Within r2SCAN with HSE06 band edges, Cl at the O position (Cl_O) in low-temperature La₂O₆W (at (0.03, 0.94, 0.07) on Wyckoff site 4a, growth optimized to form this defect) (remark: further charges may be stable) is found to have a defect formation enthalpy with the Fermi energy at midgap of 0.65 eV.
Within HSE06 + spin-orbit coupling, holes in AsBO₃Sr₃ (P6₃/mmc) is found to have a peak relaxation-time-normalized power factor at 900 K of 50 ×10¹⁰ W/(m K² s).